DFT results

## In$_{5}$NP$_{4}$ (space group R3m, No. 160)
PET-OMAD-S+D3(BJ) (machine-learned potential) results
cell volume per atom: 22.7 Å³ per atom